- tetragonal rutile tin dioxide, F substituting for O, net charge +1 e: DFT-r2SCAN mean Bader charge per atom for 3 Sn atoms lying 2.2 Å from the defect center 2.58 e, net Bader charge of one oxygen atom located 2.6 Å from the centre of the defect -1.27 e, mean Bader charge per atom for 8 O atoms lying 2.9 Å from the defect center -1.28 e, mean Bader charge per atom for 2 O atoms lying 3.2 Å from the defect center -1.28 e, net Bader charge of one oxygen atom located 3.4 Å from the centre of the defect -1.28 e
- tetragonal tin monoxide, tin–oxygen divacancy, charge 0, atom: Sn with 4 O at 2.13 to 2.47 Å, 4.3 Å from the defect: DFT-r2SCAN ground-state Bader charge of Sn 1.30 e, defect-induced change in the Bader charge on tin -0.02 e
- germanium in Fd-3m, No. 227, Sn substituting for Ge at an extrinsic stacking fault (ESF) on (111), net charge 0 e: r²SCAN (VASP) Bader charge of Sn at the site nearest the fault plane 0.3 e, d_min(Sn–Ge) at the site closest to the fault plane 2.586 Å, Sn off-site displacement (site nearest the fault plane) 0.00 Å, Bader charge of Sn far from the fault 0.3 e, minimum Sn–Ge distance far from the fault plane 2.591 Å, distance of the Sn atom from its ideal site in the bulk-like region far from the fault 0.00 Å